Simulation summary

Compound; System; Functional; Remark; Result
dissociative electron capture by gaseous IrFCl to give IrCl⁻ and atomic fluorine; -; CCSD(T)//ωB97X-D3(BJ); "not checked against measurements; a ground state's spin is unsure"; thermochemical threshold at 0 K 2.69 eV
Σ7 (321)[-111] symmetric tilt grain boundary in fcc Au; uniaxial strain along the GB normal at 0 K with no lateral strain, 44-site bicrystal supercell, shortest dimension 5.1 Å, 12 Å between GBs, E_cut = 450 eV, zero strain at the clean bicrystal length, positive in tension; r2SCAN; not fully relaxed; normal stress at 16.5% strain 7.1 GPa
O diffusion along the Σ3 (110) twist grain boundary in bcc Mo; -; RPBE; "the same calculation in r2SCAN missed its lab check; the saddle lies below the minimum in this method, so it's no true barrier"; "minimum activation energy over directions, referenced to bulk diffusion 0.90 eV; lowest grain-boundary diffusion activation energy relative to bulk, including the segregation energy -0.47 eV"
c-BN; P at an interstitial site; r²SCAN with HSE06 band edges; "a lower state may be missing; a further charge may be stable"; lowest stable charge state 0.00 e